Computed values

Formula & Symmetry & Functional & Result \\
\hline
tetragonal Pt$_{5}$AlP & P4/mmm, #123 & HSE06 & calculated band-gap energy 0.0 eV \\
orthorhombic Cs$_{2}$Ni$_{3}$Se$_{4}$ & Fmmm, #69 & r2SCAN+rVV10 & hole mass along the b-axis 1.1 m_0; a-axis hole effective mass 1.1 m_0 \\
tetragonal Ca$_{2}$TaPt$_{3}$Si$_{4}$ & P$\bar{4}$m2, #115 & r2SCAN & elastic stiffness constant C$_{11}$ 184 GPa; elastic stiffness constant C$_{12}$ 102 GPa; elastic stiffness constant C$_{13}$ 112 GPa; elastic stiffness constant C$_{33}$ 203 GPa; elastic stiffness constant C$_{44}$ 51.0 GPa; elastic stiffness constant C$_{66}$ 48.3 GPa \\
tetragonal MgTiPt$_{2}$Sb$_{2}$ & I$\bar{4}$2d, #122 & r2SCAN shifted to the HSE06 gap & calculated absorption onset energy minus bandgap 0.02 eV; photon energy hν at the 10 per micron onset of direct absorption 1.38 eV; 589 nm absorption coefficient due to k-conserving transitions 40 per μm; limiting efficiency of a 0.5-micrometre-thick solar cell based on the direct absorption spectrum 31.2 % \\